Calculations on the reaction [C6H4FN]H* + Hf(NMe2)4 → [C6H4FN]Hf(NMe2)3* + HNMe2 (Hf(NMe2)4 = tetrakis(dimethylamido)hafnium) at a full inhibitor layer of FC6H4NH2 (bound by FC6H4NH2 + OH* → C6H5NF* + H2O; 3.3 per nm²), less one molecule per cell, on amorphous HfO<sub>2</sub> surface with an OH density of 6.7 nm⁻² (in-plane cell area 1.19 nm²) with optB88-vdW//r2SCAN+rVV10 (remark: not checked against measurements; one patch of a glass that a learned potential made; other bonds change too) yield a ΔE<sub>r</sub> for forming the adsorbed products from the non-interacting reactants of -1.54 eV and an overall energy change of reaction from isolated reactants to isolated products of -1.09 eV.

Calculations on the reaction MoCl5 → MoCl4* + Cl* at a full inhibitor layer of benzenethiol (bound by PhSH → C6H5S* + ½ H2; 2.8 per nm²) on TiN (100), bare (in-plane cell area 1.78 nm²) with r2SCAN+rVV10 (remark: not checked against measurements; the inhibitors move aside, over an unknown barrier) yield a ΔE<sub>r</sub> for forming the adsorbed products from the non-interacting reactants of -3.32 eV.